Calculated properties

Task: estimate the r²SCAN result for LaMg$_4$Zn (P$\bar{6}$2m).
Answer: E$_{form}$ -0.18 eV per atom

Task: estimate the r²SCAN result for Sc$_5$Mg$_2$Pt$_2$In (P4/mbm).
Answer: calculated E$_g$^SOC 0.00 eV